With r2SCAN+rVV10, we obtain for a surface O atom (bonded to Si, and to Ru of the adsorbate; 0.4 Å below the adsorbate-free surface's top heavy atom) beside the adsorbed product of the step O-Ru(EtCp)* + H2O + H2O → O-Ru(OH)* + EtCpH + H2O (earlier: Ru(EtCp)(dmpd) binds at O-H and loses dmpd as Hdmpd; dmpd = 2,4-dimethylpentadienyl) on α-cristobalite SiO2(101) surface with 4.9 single silanol groups per nm² (adsorbed at an areal density of 0.61/nm²) (remark: the product may have lower forms) an O–Si bond length of 1.62 Å and an O(surface)-Ru(adsorbate) bond distance of 1.96 Å.
With r2SCAN+rVV10, we obtain for a surface O atom (bonded to Si and Ge; 1.3 Å below the adsorbate-free surface's top heavy atom) beside reacted F2 (split into 2 × F (on Si)) on Si0.5Ge0.5(100) with OH and H coadsorbed at the Si and Ge sites, respectively, of every dimer, on alternate sides of the row (adsorbed at an areal density of 0.82/nm²) (remark: one random arrangement of the alloy; other products may be lower) an O–Si bond length of 1.60 Å and an O–Ge bond length of 1.84 Å.
Calculations on a surface O atom (bonded to Si, and to Al of the adsorbate; accepting an H bond from N; 0.4 Å below the adsorbate-free surface's top heavy atom) beside intact adsorbed AlCl3 on a-Si2N2O with 1.7 NH2/nm², 3.4 OH/nm² and 3.4 NH/nm² (adsorbed at an areal density of 0.85/nm²) with r2SCAN+rVV10 (remark: one small patch, and a learned potential made the glass; the surface is metastable, as it has a lower form; a bond of the surface opens) yield an O–Si bond length of 1.60 Å, an O(surface)-Al(adsorbate) bond distance of 1.76 Å and an accepted H-bond length (H···acceptor, N donor) of 1.80 Å.